{"formula": "hexagonal rhodium monoboride", "case": "single-crystalline, (0001) top surface, in-plane current with I ⟂ [11-20], specularity parameter p = 0 at all surfaces", "xc": "r2SCAN + a Boltzmann size-effect model", "remark": "not checked against measurements; its bulk resistivity comes from a calculation that missed its lab check", "electrical resistivity at T = 295 K for a square cross-section interconnect line with 5 nm width [μΩ cm]": 51.6, "electrical resistivity at T = 295 K for a square cross-section interconnect line with 10 nm width [μΩ cm]": 30.3, "electrical resistivity at T = 295 K for a square cross-section interconnect line with 20 nm width [μΩ cm]": 19.4}
{"formula": "alpha-antimony(III) telluride", "case": "copper incorporated on the antimony sublattice (Cu_Sb)", "xc": "r2SCAN+rVV10 with HSE06 band edges", "remark": "a further charge may be stable; this method missed its lab check", "most positive stable charge [e]": 0.00, "lowest stable charge state [e]": -2}
{"formula": "cluster of 3 W atoms on the 2×1-reconstructed Si(100) surface with one F adsorbed on each dimer atom", "case": "putative global minimum, including any reaction with the surface", "xc": "r2SCAN+rVV10", "remark": "this method missed its lab check; an atom lies within the surface; it reacts with the surface, and a lower structure may well be missing", "cluster binding energy per atom vs. separated adatoms on the surface (positive = bound) [eV]": 1.31, "E_f/atom, referenced to the bulk metal [eV]": 2.44, "average energy per atom needed to remove all atoms of the cluster from the surface to vacuum as free atoms [eV]": 5.91}
{"formula": "amorphous HfO₂ with 6.7 OH/nm²", "case": "inhibitor layer of iodoethane (bound by EtI → C2H5* + I*), supercell area of 1.19 nm²", "xc": "ωB97M-V//r2SCAN+rVV10", "remark": "r2SCAN+rVV10 missed its lab check on layers' densities and losses; one patch of a glass that a learned potential made", "saturation uptake per unit area, until sites run out or further molecules gain over 0.5 eV less than the first [molecules per nm²]": 1.7}
{"formula": "an extra In atom in amorphous silicon oxycarbide with 9% C and no H", "case": "mean over cells' lowest sites", "xc": "PBEsol on r2SCAN geometries", "remark": "not checked against measurements; the glass is a bond-switching model; charge or spin leaves the guest in some cells", "(0/+) charge transition level above the VBM [eV]": 3.65}
{"formula": "clean NiSi(010) (Pnma setting, b the shortest axis)", "case": "F atom (in F5W; bonded to W; F-W 1.89 Å) of reacted WF6 (split into F5W (on Si) and F (on Si)), coverage 0.89 × 10¹⁴ cm⁻²", "xc": "PBEsol ΔSCF on r2SCAN+rVV10 geometries", "remark": "not checked against measurements; the thin slab distorts; the surface is metastable, as it has a lower form; other products may be lower", "chemical shift of the fluorine 1s binding energy relative to fluorine bonded to tungsten in WF₆ vapour, corrected by adding the work function of the adsorbate-free surface [eV]": -3.43}
{"formula": "isolated neutral Br–Rb atom pair", "case": "in the lowest electronic state located", "xc": "scalar-relativistic r2SCAN", "ΔE from the lowest to the next-lowest electronic configuration found at R = 0.4 Å [eV]": 0.92, "ΔE from the lowest to the next-lowest electronic configuration found at R = 0.6 Å [eV]": 0.83, "ΔE from the lowest to the next-lowest electronic configuration found at R = 0.7 Å [eV]": 0.76, "ΔE from the lowest to the next-lowest electronic configuration found at R = 0.8 Å [eV]": 0.69, "ΔE from the lowest to the next-lowest electronic configuration found at R = 0.9 Å [eV]": 0.60, "ΔE from the lowest to the next-lowest electronic configuration found at R = 1 Å [eV]": 0.21}
{"formula": "polar orthorhombic (Pca21) ZrO₂ with Ti on 6.25% of the cation sites", "case": "(111) thin film under +3% biaxial strain, one quasirandom Zr₃₀Ti₂O₆₄ supercell", "xc": "LDA", "remark": "not checked against measurements; the polar phase is strongly distorted", "lattice parameter a [Å]": 5.276, "b-axis lattice parameter [Å]": 5.056, "c-axis lattice constant [Å]": 5.053}
{"formula": "H₂O₂ adsorption on clean P4_2/mnm TiO₂(110)", "case": "non-dissociative adsorption, θ = 0.87 nm⁻²", "xc": "ωB97M-V//r2SCAN+rVV10", "remark": "depends on the slab's thickness", "E_ad (negative values indicate attraction to the surface) [eV]": -1.17}
{"formula": "gas-phase dissociative ionization e⁻ + HfCl4(NHMe2) → HfCl4⁺ + HNMe2 + 2 e⁻", "xc": "r2SCAN-D4//ωB97X-D3(BJ)", "remark": "not checked against measurements", "thermodynamic threshold (T = 0 K) [eV]": 12.27}
{"formula": "borophosphosilicate glass with three B and two P to 14 Si", "xc": "PBEsol on r2SCAN+rVV10 cells", "remark": "the glass is a bond-switching model", "theoretical E_g (tail states included) [eV]": 5.25}
{"formula": "arsenic dangling bond backed by two gallium atoms in the vicinity of the interface of Al₂O₃ with arsenic-terminated GaAs(001)", "case": "0.7 Å into the GaAs from interface 1, the upper As-terminated (001) face of GaAs against Al2O3, total charge 0, reaction: As• + H2 → As-H + H", "xc": "r2SCAN+rVV10", "remark": "one path at one site in one model; a route with other bond changes is lower; the released atom ends up bonded, not free; not checked against measurements", "apparent activation energy relative to the separated neutral dangling bond and gas-phase H₂ [eV]": 0.55}
{"formula": "a-InGaZnO (In:Ga:Zn = 2:1:3) with one O atom replaced by N", "case": "original O-site coordination: 1 Ga + 3 Zn at 1.87, 1.97, 2.02 and 2.20 Å, respectively", "xc": "DD-PBE0", "remark": "a learned potential made the glass; not checked against measurements, and a related check on crystals missed; one site in one model", "reaction energy for filling the oxygen vacancy with ½N₂ (charge state 0 → -1, Fermi level at the CBM, negative if favorable) [eV]": -0.06, "reaction energy for filling the oxygen vacancy with ½N₂ (charge state +2 → -1, Fermi level at the CBM, negative if favorable) [eV]": 0.15}
{"formula": "gas-phase reaction Si(OH)(OtBu)3 + NH3 → Si(NH2)(OH)(OtBu)2 + tBuOH", "xc": "ωB97M(2)//PBE0-D3(BJ)", "remark": "not checked against measurements", "ΔrH(298 K) [kJ/mol]": 53.8}
{"formula": "clean GaAs (110) facet", "case": "reaction AsH3(g) → AsH2* + H* (dissociative adsorption; AsH2 goes to the Ga atom and H to the As atom) at two bonded surface atoms (bare Ga and bare As), surface supercell of 1.35 nm²", "xc": "RPBE//r2SCAN+rVV10", "remark": "r2SCAN+rVV10 missed its lab check on barriers", "activation barrier from the adsorbed state [eV]": 1.17, "relative energy of the transition state (zero = separated reactants) [eV]": 1.14, "barrier for the reverse reaction [eV]": 1.23}
{"formula": "gaseous SiH3(SiMe3)", "xc": "PBE0-D3(BJ)", "molecular dipole [D]": 1.29, "orbital energy of the HOMO [eV]": -7.51, "theoretical ε_LUMO − ε_HOMO [eV]": 7.21, "zero-point energy (ZPE) [kJ/mol]": 355.3, "standard molar entropy at 298 K [J/(mol K)]": 391, "calculated harmonic wavenumber of the strongest IR absorption band [cm⁻¹]": 840}
{"formula": "TiO₂ in the anatase structure with Ti-site substitution of 2 Hf per 8 f.u.", "case": "single SQS, zero stress, space group C2/m", "xc": "DD-PBE0 on r2SCAN+rVV10 geometries", "remark": "not checked against measurements; functionals give different space groups", "theoretical electronic band gap [eV]": 3.69}
{"formula": "SiHN(CH₃)₂* dissociation to N(CH₃)₂* + SiH* on CoSi₂(111)-Si", "xc": "RPBE//rev-vdW-DF2", "remark": "not checked against measurements", "reaction energy relative to isolated adsorbed species, without coadsorbate interactions [eV]": -0.10}
{"formula": "polar orthorhombic (Pca21) HfO₂ with Ce on 6.25% of the cation sites", "case": "(001) film, -2% biaxial strain, Hf₃₀Ce₂O₆₄ SQS cell, homogeneous polarization switching via Pbcm with O crossing the cation planes", "xc": "r²SCAN", "remark": "not checked against measurements", "switching barrier E_b [meV per formula unit]": 151.8, "total energy change on polarization reversal with the dopant configuration frozen [meV per formula unit]": -0.1, "spontaneous polarisation along c, taken as half the switched charge [μC/cm²]": 69.4}
{"formula": "SiHMe3 adsorbed on bare amorphous InGaZnO4", "case": "coverage 0.86 per nm², reacted: split into SiC3H9 (on O) and H (on O), 1 Si-H bond opened", "xc": "RPBE-D3//r2SCAN+rVV10", "remark": "not checked against measurements; electrons probably enter the slab's conduction band, so it's sensitive to the cell and method; one small patch, and a learned potential made the glass; other products may be lower", "energy of reactive adsorption from the gas phase, negative for exothermic adsorption [eV]": -1.85}
{"formula": "one Co atom on suspended graphene containing a single C vacancy", "xc": "RPBE on r2SCAN+rVV10 geometries", "remark": "the same calculation in r2SCAN+rVV10 missed its lab check", "binding strength at the deepest site, measured from the isolated atom (positive if bound) [eV]": 6.67, "E_TS (through-sheet penetration, free atom = 0) [eV]": -3.80, "energy of the most strongly bound site measured from the adatom state on the pristine sheet [eV]": -6.53, "energy change from an adatom on the pristine sheet to the transition state for crossing the sheet [eV]": -3.67}
{"formula": "clean α-Al₂O₃(0001)", "case": "C atom (bonded to 2 H, N and C; one of 4 alike) of intact adsorbed Hf(NEtMe)4, coverage 0.73 × 10¹⁴ cm⁻²", "xc": "r2SCAN ΔSCF on r2SCAN+rVV10 geometries", "remark": "its lab check passed, but had no case like this", "E_B(C 1s) (adsorbate-free surface E_vac = 0, calibrated to one experimental line) [eV]": 290.52}
{"formula": "indium(III) phosphide", "case": "interstitial silicon (Siᵢ), q = +2, defect density 1×10²⁰ cm⁻³, without phonon-carrier scattering", "xc": "HSE06 (partly with r2SCAN force constants) + T-matrix and Boltzmann transport", "remark": "the same calculation in r2SCAN missed its lab check on dopants that give free carriers; the defect's scattering is probably a little low", "average inverse relaxation time for phonon-defect scattering at 0.5 THz [ns⁻¹]": 0.0094, "average inverse relaxation time for phonon-defect scattering at 1 THz [ns⁻¹]": 0.57, "average inverse relaxation time for phonon-defect scattering at 1.5 THz [ns⁻¹]": 12, "average inverse relaxation time for phonon-defect scattering at 2 THz [ns⁻¹]": 63, "average inverse relaxation time for phonon-defect scattering at 3 THz [ns⁻¹]": 120}
{"formula": "reaction AlCl(NCO)⁺(g) → AlCl(g) + NCO⁺(g)", "xc": "ωB97M-V//ωB97X-D3(BJ)", "remark": "not checked against measurements", "ΔE of dissociation at 0 K [eV]": 7.04}